## In<sub>3</sub>Sb<sub>2</sub>As (Cmc2<sub>1</sub>)
PBEsol results
InSb–InAs mixing energy (P63mc endmembers as reference): 6.166 meV/atom